DFT results

At the HSE06 level, LiPbRhZr (space group F4̄3m) shows a calculated minimum vertical band gap of 2.223 eV.
According to HSE06, Fr2Na3Br2Cl3 (space group Cm) has a calculated Eg of 5.27 eV.